Computed values

We ran r²SCAN+rVV10 on orthorhombic SnMgSrF6 [Pmn21] and found that its heat of formation is -3.52 eV/atom.
We ran HSE06 hybrid DFT on orthorhombic HfCaTlF7 [Cmcm] and found that its heat of formation is -3.62 eV/atom.
When tetragonal Be2Pt4Ni3V3 [I-4m2] is calculated with r2SCAN meta-GGA, the heat of formation is -0.38 eV/atom.
When orthorhombic Al4Ga3YO12 [Pmmn] (no spin) is calculated with r2SCAN meta-GGA, the heat of formation is -2.85 eV/atom.
We ran r²SCAN+U on NaNiO2 [Cmcm] and found that its heat of formation is -1.34 eV/atom.
We ran r2SCAN meta-GGA on cubic Tl3Th [Pm-3m] and found that its heat of formation is -0.24 eV/atom.
We ran r2SCAN meta-GGA on cubic PtTi3 [Pm-3m] and found that its heat of formation is -0.53 eV/atom.
We ran r2SCAN meta-GGA on orthorhombic Ga3Ni5Sr [Cmcm] and found that its heat of formation is -0.32 eV/atom.
We ran HSE06 hybrid DFT on orthorhombic TaCuK2Se4 [Fddd] and found that its heat of formation is -1.07 eV/atom.
We ran r2SCAN meta-GGA on monoclinic Fe2BaSe2S2 [Cm] and found that its heat of formation is -1.09 eV/atom.
When monoclinic Nb5PbSe8 [C2/m] is calculated with r2SCAN meta-GGA, the heat of formation is -0.90 eV/atom.
When cubic Eu3AsCl3 [Pm-3m] is calculated with r²SCAN+rVV10, the heat of formation is -2.33 eV/atom.